Calculated properties

According to DFT-HSE06, Pd5Rh (#123) has a density of electronic states g(E) within roughly 0.2 eV on either side of the Fermi level of 1.032 states/eV per atom.
At the DFT-PBEsol level, Sn2Ge3 (#12) shows a density of electronic states g(E) within roughly 0.4 eV on either side of the Fermi level of 0.078 states/eV per atom and a highest Gamma-point phonon wavenumber of the calculated cell of 264.5 cm⁻¹.
According to DFT-r2SCAN, ZnNi2Au (#119) has a formation enthalpy of -0.06 eV per atom.
According to PBEsol+SOC, SnNi2MnSc2 (#164) has a computed bandgap of 0.00 eV.
At the DFT-PBEsol level, Al2In3P3As2 (#160) shows a bulk modulus of 69 GPa.
According to TM, Zn4S2SeTe (#12) has a density of electronic states g(E) within roughly 0.2 eV on either side of the Fermi level of 0.127 states/eV per atom.
At the r2SCAN+D3(BJ)-ATM level, Ga2Cu2Ge (#164) shows a density of electronic states g(E) within roughly 0.2 eV on either side of the Fermi level of 0.325 states/eV per atom.
At the DFT-PBEsol level, NbWSi (Fmmm) (on the lattice of HfWSi) shows a room-temperature resistivity of 59.5 μΩ cm.
At the DFT-HSE06 level, GaIn3P3As (#38) shows an average volume per atom of 25.0 A^3/atom.
At the optB88-vdW level, RhCu4 (I4/mmm) shows a density of electronic states g(E) within roughly 0.2 eV on either side of the Fermi level of 0.790 states/eV per atom.
According to DFT (LDA), ZnNi4Yb (#216) (remark: doubtful; 4f moments left out) has a total magnetic moment per atom of 0.00 Bohr magnetons per atom.
At the DFT-r2SCAN level, MgSrBaSb2 (#36) (remark: without LO-TO splitting) shows a highest-frequency Γ mode without LO–TO splitting of 244 cm⁻¹.